{"compound": "monoclinic Mg₃YLu₃Co₂", "space_group": "Pm", "method": "DFT-PBEsol", "formation energy from the elements [eV atom⁻¹]": -0.15}